First-principles data

fluorinated tetragonal (rutile) GeO2(110) with surface densities of 5.6 nm⁻² terminal F and 5.6 nm⁻² bridging F, etch step *GeF + HCl(g) → *GeF-Cl + H (on 1 O) (HCl splitting its H-Cl bond), 1.07 nm² cell by r2SCAN+rVV10 (remark: other bonds change too; sensitive to the slab's thickness) -> Ge-Cl distance at the transition state (a bond that the reaction forms) 2.42 Å, scissile Cl–H bond length in the transition structure 1.41 Å, transition-state imaginary frequency ν‡ (lower limit) 507 cm⁻¹